First-principles data

## SbNS$_{2}$F$_{6}$ [C2/m, No. 12], under 1 GPa pressure
HSE06+D3(BJ) results
atomic volume: 16.0 A^3/atom